Computed values

HSE06 with spin–orbit coupling predicts that In0.25Ga0.75As/Al0.125Ga0.875As0.9375P0.0625 on GaAs(001) has a conduction band discontinuity ΔE$_c$ (positive if higher in Al$_{0.125}$Ga$_{0.875}$As$_{0.9375}$P$_{0.0625}$) of 0.340 eV, a valence band discontinuity ΔE$_v$ (positive if higher in In$_{0.25}$Ga$_{0.75}$As) of 0.201 eV, a computed energy gap of In$_{0.25}$Ga$_{0.75}$As of 0.950 eV and a computed energy gap of Al$_{0.125}$Ga$_{0.875}$As$_{0.9375}$P$_{0.0625}$ of 1.49 eV.